First-principles data

| Compound | Space group | Method | N(E_F) [per eV per atom] |
|---|---|---|---|
| Fe₂Ni₉Au | P4/mmm, No. 123 | r2SCAN | 0.65 |
| WPd₇ | I4/mmm, No. 139 | r2SCAN | 0.74 |
| InTaSe₂ | P6̄m2, No. 187 | r2SCAN | 0.49 |
| ZrVNi | Imma, No. 74 | r2SCAN | 1.21 |
| Ag7ScF12 | R-3 | r2SCAN | 0.25 |
| TiNb14Al | P4/mmm | r2SCAN | 1.29 |
| MgHf₄Co₅ | P4/mmm, No. 123 | r2SCAN | 0.30 |
| KAu₃Si₂ | C2/m, No. 12 | r2SCAN | 0.11 |
| LiAmSe₂ | R3̄m, No. 166 | r2SCAN | 0.64 |
| ZrIn | P4/mmm, No. 123 | r2SCAN | 0.58 |
| BaPd₆Sn₄ | P6̄m2, No. 187 | r2SCAN | 0.43 |
| PdAgGa3 | C2/m | r2SCAN | 0.27 |
| Y₃Te₂S | C2/m, No. 12 | r2SCAN+rVV10 | 0.36 |
| BaCa₂MgAu₄ | R3̄m, No. 166 | r2SCAN | 0.57 |
| PtTe5 | C2/m | r2SCAN+rVV10 | 0.31 |
| CaPt3P | I4mm | r2SCAN | 0.67 |